{"formula": "am-InGaZnO4", "case": "Zn atom (bonded to 4 O; 2.74 Å from the defect) at an O vacancy holding one H (charge -1; as H on metal; the missing O was bonded to 2 In and 2 Zn; nearest metals In at 2.0 Å, Zn at 2.0 Å, In at 2.5 Å, Zn at 2.8 Å and Ga at 3.6 Å)", "xc": "r2SCAN meta-GGA", "remark": "such values missed their lab check; a learned potential made the glass; it may ionize in a larger cell; metals trap two of the electrons, and in HSE06 such forms are almost never as stable as charge +1", "quadrupole coupling C_Q of ⁶⁷Zn [MHz]": 26.2, "field-gradient asymmetry η": 0.81}
{"formula": "In-Ga-Zn oxide (amorphous, 1:1:4 metal atomic ratio)", "case": "Zn atom (bonded to 4 O; 2.87 Å from the defect) at interstitial H (charge -1; as H on metal; nearest metals Zn at 1.6 Å, Zn at 1.7 Å, Zn at 2.9 Å, Ga at 3.2 Å and In at 3.5 Å)", "xc": "HSE06 on r2SCAN geometries", "remark": "such values missed their lab check; a learned potential made the glass; usually not the lowest form at this charge; includes a lasting rearrangement of the glass", "quadrupole coupling C_Q of ⁶⁷Zn [MHz]": -36.4}
{"formula": "In-Ga-Zn oxide (amorphous, 2:1:1 metal atomic ratio)", "case": "Zn atom (bonded to 3 O; to 4 O without the defect; 1.85 Å from the defect) at an O vacancy (charge 0; the missing O was bonded to 2 In and 2 Zn; nearest metals Zn at 1.6 Å, Zn at 1.9 Å, In at 2.1 Å, In at 2.5 Å and Ga at 3.4 Å)", "xc": "HSE06 on r2SCAN geometries", "remark": "such values missed their lab check; a learned potential made the glass", "quadrupole coupling C_Q of ⁶⁷Zn [MHz]": 10.5}
{"formula": "amorphous Ga-Zn-O with Ga:Zn = 1:2", "case": "Zn atom (bonded to 4 O at 1.85 to 2.27 Å), defect-free, quenched sample 1", "xc": "r2SCAN with semicore states", "remark": "such values missed their lab check; a learned potential made the glass", "quadrupole coupling C_Q of ⁶⁷Zn [MHz]": -35.5}
{"formula": "amorphous In-Zn oxide (In:Zn = 1:3)", "case": "Zn atom (bonded to 3 O at 1.86 to 1.97 Å), defect-free, quenched sample 1", "xc": "r2SCAN meta-GGA", "remark": "such values missed their lab check; a learned potential made the glass", "quadrupole coupling C_Q of ⁶⁷Zn [MHz]": 55.3, "field-gradient asymmetry η": 0.43}